Simulation summary

Calculations on a germanium-for-zirconium substitution next to a germanium-for-zirconium substitution (Ge_Zr–Ge_Zr) in monoclinic ZrO2 (P21/c, No. 14) (charge -1, spin 1/2, about C1 symmetry, nucleus: Ge with 3 O at 1.83 to 1.87 Å, part of the defect and with the most spin) with DD-PBE0 on HSE06 geometries (remark: this charge is never the stable one; the isotropic part lacks core polarization) yield an isotropic component of the germanium-73 hyperfine tensor of -1013 MHz and an anisotropic ⁷³Ge hyperfine coupling constant b (A∥ = a + 2b) of -15.2 MHz.
Calculations on a scandium-for-hafnium substitution next to a fluorine-for-oxygen substitution (Sc_Hf–F_O) in orthorhombic HfO2 (Pca21, No. 29) (charge -1, spin 1/2, on the O site with 3 Hf at a mean 2.10 Å, about C1 symmetry, nucleus: Hf with 7 O at 2.04 to 2.26 Å, 3.25 Å from the atom with the most spin) with PBEsol on HSE06 geometries (remark: hardly checked against measurements for such a metal; this charge is never the stable one; the electron may be partly the host's own; the orbital term is left out, and may be large; the isotropic part lacks core polarization) yield a ¹⁷⁷Hf Fermi contact hyperfine interaction of 4.84 MHz and an axial part (A∥ − A_iso)/2 of the ¹⁷⁷Hf hyperfine tensor of 8.09 MHz.
With r2SCAN on HSE06 geometries, we obtain for a hafnium-for-aluminum substitution next to a calcium-for-aluminum substitution (Hf_Al–Ca_Al) in alpha-Al2O3 (charge +1, spin 1/2, about C1 symmetry, nucleus: Al with 6 O at 1.79 to 2.18 Å, 2.18 Å from the atom with the most spin) a ²⁷Al quadrupolar coupling constant of -6.75 MHz and an atomic spin population (Voronoi partitioning) of -0.005 electrons.
With PBEsol, we obtain for diffusion of the pair of substitutional Cl and a vacancy on Sc sites along the Σ5 (210)[001] symmetric tilt grain boundary in L12 Al3Sc (remark: not checked against measurements; a path might leave an antisite behind; may depend on the cell's width; a lower path may exist) a migration activation energy E_a,m parallel to [1-20] of 2.44 eV, a lowest activation energy for migration along the boundary minus that in the bulk of -0.59 eV and a migration barrier in the easiest direction minus the bulk's, plus the segregation energy of -2.16 eV.
Calculations on the initial intermediate in aqueous-phase Ge–O bond breaking by HF in the Ge(OGeH3)2(OH)–OGeH3 cluster model of GeO2 (3 further explicit waters, etchant at 1 mol/L, associative path; at this point: adduct) with ωB97M-V/SMD//B3LYP-D4 yield a Ge(central)–O(leaving) Wiberg index of 0.71, a net atomic charge of the germanium centre from intrinsic atomic orbitals of 1.72 e, an IAO atomic charge on the departing O atom of -0.91 e and a Wiberg index of the Ge–F bond just formed of 0.42.
Calculations on the band of the Hf-O stretch of OH bonded to Hf (mixed with the bend of OH bonded to Hf; the lower in wavenumber of 2 such; 2 modes per cell) at the reacting site before the step Hf-O-H* + HfCl4 → Hf-O-HfCl3* + HCl (earlier: HfCl4 binds at O-H and loses Cl as HCl, then H2O replaces the grafted group's Cl with OH, releasing HCl (three times)) on low-cristobalite SiO2(101) (single-silanol coverage: 4.9 nm⁻²) (supercell cross-section 1.6 nm²) with rev-vdW-DF2 yield a mean internuclear distance r of the bonds taking part in the stretch of 2.028 angstrom.
Calculations on Ru45Al30C25 with an amorphous structure (melt-and-quench method) with LDA on PBEsol geometries (remark: some light atoms bonded to each other; a learned potential made the glass) yield a D(E_F) of 0.48 states/(eV atom).
Calculations on a C atom (bonded to 2 C and N) of intact adsorbed aniline on surface-hydroxylated anatase TiO2(001) (4.7 OH_t/nm²) (coverage 0.78 × 10¹⁴ cm⁻²) with r2SCAN ΔSCF on r2SCAN+rVV10 geometries (remark: not checked against measurements; the real surface's full reconstruction is left out) yield a C 1s binding energy shift vs. C bound to N and 2 C in gaseous aniline of -0.03 eV, an initial-state part of the C 1s shift (relative to C bonded to N and 2 C in gaseous aniline) of 1.22 eV and a final-state (screening) part of the C 1s shift (relative to C bonded to N and 2 C in gaseous aniline) of -1.25 eV.
Calculations on the reactant complex of the gas-phase abstraction Ti(N(CH3)2)2Cl2 + NH2 → Ti(CH3NCH2)(N(CH3)2)Cl2 + NH3 (doublet) with ωB97X-D3(BJ) yield a ΔS with respect to the free reactants at 298 K and 1 bar of -157.1 J/(mol K), a Ti–N bond length (additional bond between the reactants) of 2.18 angstrom, a Mayer bond order of the extra titanium–nitrogen bond connecting the two reactant fragments of 0.46, a Cl–N bond length (additional bond between the reactants) of 2.51 angstrom, a Mayer bond order of the extra chlorine–nitrogen bond connecting the two reactant fragments of 0.23 and a Hirshfeld fragment charge (first reactant) of -0.12 e.
Calculations on the aqueous cleavage of the Si-Si bond of SiH2(OH)-SiH3 (a cluster model of silicon) by OH⁻ with N(CH3)4⁺ (3 further explicit waters, etchant at 1 mol/L, its parts already together, associative path) with r2SCAN-D4/SMD//B3LYP-D4 (remark: this method missed its lab check) yield a complexation free energy at 25 °C (reactant complex minus separated reactants) of -26.0 kJ/mol, a free energy of the Si–O bond-forming transition state TS1 relative to the isolated reactants at 25 °C of 30.6 kJ/mol, a ΔG of the first intermediate (adduct) vs. separated reactants at 25 °C of 6.0 kJ/mol, a free energy of the Si–Si cleavage transition state TS2 at 25 °C relative to the reactants at infinite separation of 22.2 kJ/mol, a second-intermediate free energy referenced to the free reactants (bond broken, entering group bonded to the centre, 25 °C) of -16.6 kJ/mol and a free energy of the H-transfer transition state TS3 relative to the isolated reactants at 25 °C of -26.4 kJ/mol.
Calculations on the reaction Al(CH3)2Cl* → Al(CH3)2* + Cl* on Al-terminated γ-TiAl(110) precovered with 7.3 Br per nm² (cell cross-section 1.37 nm^2) with harmonic transition-state theory on RPBE//rev-vdW-DF2 (remark: the surface itself rearranges; the layer has a lower arrangement that the search missed; may include a further rebuilding of the surface; may be too fast, as any rise to the separated fragments isn't counted) yield a lg(k_fwd/s⁻¹) at 200 °C of 6.1, a lg(k_fwd/s⁻¹) at 300 °C of 7.2 and a lg(k_fwd/s⁻¹) at 400 °C of 7.9.
Calculations on an O atom (neighbours Ga at 1.96 Å (which has 6 O), Ga at 1.98 Å (5 O), In at 2.18 Å (6 O), In at 2.26 Å (5 O)) in amorphous indium-gallium oxide (1:2 In:Ga) (defect-free, melt-quenched sample 1, broadened by 1 eV, energy scale aligned to the experimental peak of ZnO) with LAK with a full core hole on r2SCAN geometries (remark: not checked against measurements; a learned potential made the glass) yield an O K-edge absorption cross section at the 1st of 3 peaks of 1.04 Mb, an absolute height of the 2nd of 3 peaks in the oxygen K-edge absorption spectrum of 0.88 Mb and an O K-edge XAS peak height (absolute cross section, 3rd of 3 peaks) of 0.91 Mb.
Calculations on a Zn atom (bonded to 5 O; 2.75 Å from the defect) at an O vacancy holding one H (charge -1; as H on metal; the missing O was bonded to 1 In, 2 Ga and 1 Zn; nearest metals Zn at 2.1 Å, In at 2.2 Å, Ga at 2.2 Å, Ga at 2.8 Å and Zn at 3.1 Å) in amorphous In-Ga-Zn-O (In:Ga:Zn = 1:4:1) with r²SCAN (remark: not checked against measurements; a learned potential made the glass; it may ionize in a larger cell; metals trap two of the electrons, and in HSE06 such forms are almost never as stable as charge +1; without the cell's charged background, about 0.2 eV higher per unit of positive charge; with the core hole its sign may differ) yield an initial-state zinc 1s core-electron binding energy minus its mean value in the film without defects of -0.28 eV and a Zn 1s BE shift (initial state only, same atom, defective minus pristine) of -0.37 eV.
Calculations on a lithium-for-aluminum substitution next to a germanium-for-aluminum substitution (Li_Al–Ge_Al) in wurtzite AlN (charge +1, spin 1, about C1 symmetry, nucleus: Al with 4 N at 1.86 to 1.89 Å, 1.89 Å from the atom with the most spin) with r2SCAN on HSE06 geometries (remark: the ground state is unsure) yield an atomic spin population (Voronoi partitioning) of -0.004 electrons.
Calculations on anatase TiO2 co-doped with 1 Sc and 1 P on Ti sites per 16 formula units (lowest-energy configuration found, zero stress, space group P1) with r2SCAN+rVV10 (remark: not checked against measurements) yield a maximum O displacement from the ideal position of 0.60 angstrom.
With r²SCAN, we obtain for Co (P63/mmc) (in tension along [0001], other stresses relaxed) (remark: past the first instability in PBEsol) a true stress in tension at 22.5% strain of 35.4 GPa, a true stress in tension at 25% strain of 36.7 GPa, a true stress in tension at 27.5% strain of 37.6 GPa, a true stress in tension at 30% strain of 38.1 GPa, a true stress in tension at 32.5% strain of 38.1 GPa and a true stress in tension at 35% strain of 37.7 GPa.